Simulation summary

Rb₂NaP (rubidium sodium phosphide) (No. 194) / DFT-LDA / bulk modulus B0 19 GPa
Mg-Ni-Cu-Zn compound MgNiCuZn (No. 216) / DFT-LDA / bulk modulus B0 139 GPa
ordered Cd₀.₅Hg₀.₅BeTe₂ (No. 156) / GGA-PBEsol / bulk modulus B0 47 GPa
Sr6PtAg (Amm2) / GGA-PBEsol / bulk modulus B0 20 GPa
ordered Ba₀.₅Sr₀.₅LaAu₂Sn₂ (No. 12) / SevenNet-l3i5 (machine-learned potential) / bulk modulus B0 52 GPa
Sc-Pd-Al compound Sc₂PdAl₆ (No. 164) / GGA-PBEsol / bulk modulus B0 95 GPa
ordered ScTa₀.₅Nb₀.₅O₄ (No. 2) / SevenNet-0+D3(BJ) (machine-learned potential) / bulk modulus B0 196 GPa
strontium zinc oxide (No. 152) / HISS / bulk modulus B0 108 GPa
SrAgIrGe₂ (strontium silver iridium germanide) (No. 119) / GGA-PBEsol / bulk modulus B0 90 GPa
TaRu₅Si₄ (tantalum ruthenium silicide) (No. 123) / SevenNet-0 (machine-learned potential) / bulk modulus B0 271 GPa
ordered Cd₀.₂₅Zn₀.₇₅S₀.₂₅Te₀.₇₅ (No. 160) / Stillinger-Weber (force field) / bulk modulus B0 63 GPa
HfSn₄S₃Se₇ (No. 156) / PET-OMat-S+D3(BJ) (machine-learned potential) / bulk modulus B0 34 GPa
Hf-In-Zn compound HfIn₂Zn (No. 119) / GGA-PBEsol / bulk modulus B0 92 GPa
TaV3CN (Cm) / PET-OMat-S (machine-learned potential) / bulk modulus B0 228 GPa
Lu2NS (P63/mmc) / PET-OMat-S (machine-learned potential) / bulk modulus B0 123 GPa
WV₃N₄ (tungsten vanadium nitride) (No. 156) / HSE / bulk modulus B0 285 GPa